Simulation summary

BEEF-vdW gives trigonal Ti2TaAlC2 in P-3m1 (remark: doubtful: it includes the strain energy of another functional's geometry) an enthalpy of formation of -0.75 eV atom⁻¹.

LDA predicts that monoclinic ordered Hg0.4Zn0.6Te in Cm (remark: doubtful: it includes the strain energy of another functional's geometry) has an enthalpy of formation of -0.29 eV atom⁻¹.